Simulation summary

We ran r²SCAN on Pd5Mg in No. 12 and found that its mean distance between the magnesium site and the 12 closest atoms is 2.774 Å.
When a sheet of MgC12 is calculated with r²SCAN (remark: doubtful: two programs disagree under PBEsol), the mean distance between the magnesium site and the 12 closest atoms is 2.353 Å.